Simulation summary

Co (space group Fm$\bar{3}$m, cubic), tensile loading in the [110] direction, uniaxial stress state; PBEsol (remark: past the first instability in PBEsol); distance between the Co-Co neighbours that the load stretches most (at 6.2% tensile strain) 2.606 Å; distance between the Co-Co neighbours that the load stretches most (at 7.5% tensile strain) 2.636 Å; distance between the Co-Co neighbours that the load stretches most (at 8.6% tensile strain) 2.663 Å; distance between the Co-Co neighbours that the load stretches most (at 10% tensile strain) 2.698 Å; distance between the Co-Co neighbours that the load stretches most (at 12.5% tensile strain) 2.759 Å